DFT results

Calculations on a (010)-oriented N2ScY surface (space group #12) (8.3 Å thick film) with GGA-PBEsol yield a VBM depth below vacuum of 3.0 eV.
Calculations on a (110)-oriented GeHfTe4 surface (space group #36) (11.5 Å thick film) with GGA-PBE yield a VBM depth below vacuum of 4.7 eV.
With r²SCAN, we obtain for a freestanding sheet of BN (space group #42) (number of layers: 3) a VBM depth below vacuum of 5.9 eV.
With PBE+D3(BJ), we obtain for a sheet of MoSeTe (space group P63mc) (1 layer) (remark: doubtful) a VBM depth below vacuum of 4.7 eV.